Calculated properties

## SrTl₂AsP (space group P1, No. 1)
r²SCAN results
mean interatomic distance between phosphorus and its 3 nearest neighbouring atoms: 2.721 Å

## Sb4P2TeS3 (space group Cm)
HSE06+D3 results
mean interatomic distance between phosphorus and its 3 nearest neighbouring atoms: 2.467 Å

## La4Ni4Ge2AsP (space group Imm2)
r²SCAN results
mean interatomic distance between phosphorus and its 3 nearest neighbouring atoms: 2.317 Å

## B₄P₃N (space group Imm2, No. 44)
r²SCAN+rVV10 results
mean interatomic distance between phosphorus and its 3 nearest neighbouring atoms: 1.851 Å